Q: What does r²SCAN give for ZrScBa₂O₆ (space group Fm3̄m, no. 225) (remark: without LO-TO splitting)?
A: The maximum zone-center phonon frequency (no LO-TO splitting) is 744 cm^-1.

Task: estimate the GGA-PBEsol result for K2AcLaSe4 (space group P2/m) (remark: without LO-TO splitting).
Answer: maximum zone-center phonon frequency (no LO-TO splitting) 159 cm^-1